V20BeSi4C7 in Cmm2, (221) surface by DFT (r2SCAN) => surface energy 3.07 J/m²